Calculated properties

Task: estimate the r2SCAN meta-GGA result for the (101) surface of SrNi2P4 in Fddd, no. 70 (spin polarization neglected).
Answer: surface energy γ 0.82 J/m2

Q: What does DD-r2SCANH with spin-orbit coupling give for Sr-åkermanite (Sr2MgSi2O7) in P-421m?
A: The minimum direct energy gap less the fundamental gap with the dielectric-dependent hybrid DD-r²SCANH is 0.31 eV.

Task: estimate the a calculation of effective masses (r2SCAN on HSE06's structure, without spin-orbit coupling) result for Cs2SiH6 in Fm-3m, no. 225.
Answer: m*_DOS,e 0.44 m0, hole DOS mass 5.07 m0, ⟨mh*⟩ 2.86 m0, smallest vertical gap to the next band up among states near the conduction band edge 3.39 eV, smallest principal value of the conduction-band effective mass tensor 0.45 m0 and maximum directional electron effective mass 0.45 m0

Task: estimate the HSE06, intrinsic part, bands filled at 300 K result for hexagonal WC.
Answer: spin-Hall conductivity (SHC) at the HSE06 level -46 ħ/e S/cm and collinear spin Hall conductivity from HSE06 with spins parallel to the spin current 272 ħ/e S/cm